formula	space group	system	theory	result	experimental value
triclinic Be13AsTe12	No. 1	close pair	HSE06+D3(BJ)	computed widest gap near the Fermi level 2.188 eV; computed gap between filled and empty levels 0.000 eV	-
tetragonal TlS	I4/mcm	-	r²SCAN	lattice constant a 7.874 Å; lattice constant c 6.898 Å; density 7.343 g/cm³; mean distance to the nearest neighbour 2.778 Å; mean distance from Tl to its 4 nearest neighbours 2.982 Å	a = 7.81 Å (B37), density 7.61 g/cm³ (tetragonal)
tetragonal Al5CoTa	No. 123	neutral V_Ta defect, 28-atom cell	r²SCAN	mean outward shift of the defect site's first shell of neighbours -0.038 Å; largest shift of a host atom 0.059 Å	-
NiAuSnSb	P3m1	(11-20) surface, 8.2 Å film	LDA	density of states within about 0.2 eV of the Fermi level 0.632 states/eV per atom	-